Computed values

According to r2SCAN, static, by perturbation theory, monoclinic Sc4O4(OH)3F (space group Cm) has a static powder d_eff of 3.95 pm/V and a maximum static SHG coefficient for parallel polarizations of 5.90 pm/V.

At the r²SCAN level, monoclinic Na2Be3Al2F14 (space group P2_1) shows an ε_inf of 1.72.